Simulation summary

Q: What does r²SCAN give for Cl diffusion along the coherent interface of Ir(111) with Ru(0001) (heterointerface cell of 1:1 surface cells at 0°, Ru lattice strained to fit by 0.5% and 0.5%) (remark: this method missed its lab check; an idealized interface; the defect probably lies lower away from the interface)?
A: The chlorine interstitial or interstitialcy migration barrier in the [-101] direction is 1.11 eV and the chlorine interstitial or interstitialcy migration barrier in the [1-21] direction is 1.11 eV.